Calculated properties

| formula | case | functional | remark | thermodynamic charge-state transition energy (+3/+1) measured from the valence band top of amorphous HfO$_2$ [eV] |
|---|---|---|---|---|
| oxygen vacancy with incorporated hydrogen near the interface between amorphous HfO$_2$ and the amorphous SiO$_2$ beneath it | depth in a-SiO$_2$ = 0.8 Å, relative to interface 1 | r2SCAN meta-GGA | one site in one model; the passivant doesn't stay bonded at the defect; the same calculation in HSE06 missed its lab check | 1.11 |